fully strained Al0.25Ga0.75N epilayer on GaN(0001), Ga atom (bonded to 4 N at 1.89 to 2.34 Å and 1 H at 1.94 Å; bonded to the added H; 3.4 Å into the Al0.25Ga0.75N from the interface at the Ga face (0001) of GaN) at interstitial H (charge +1; 5.4 Å into the Al0.25Ga0.75N from the interface at the Ga face (0001) of GaN) in a stack by HSE06 ΔSCF (remark: atoms' shifts narrowly missed their lab check; one small model of the interface; the alloy is an ordered stand-in) -> Ga 2p CLS vs. the same atom with the defect absent 1.13 eV
GaN(0001), with three Cl for every four top Ga atoms, etch step *GaCl + *N + HF(g) + HF(g) → *GaCl-F + *N-H + HF(g) (HF splitting its H-F bond over GaCl and N, with a second HF as the proton's relay), at a site where one N atom starts bonded to Ga at 1.93, Ga at 1.94, Ga at 1.95, Ga at 1.98 Å, 1.05 nm² cell by rev-vdW-DF2//r2SCAN+rVV10 (remark: not checked against measurements; other bonds change too; the polar slab has an unscreened field) -> ΔEco-ads of the two molecules prior to reaction (negative means binding) -0.72 eV, reaction energy from the separated reactants to the separated products, at the best site found 0.63 eV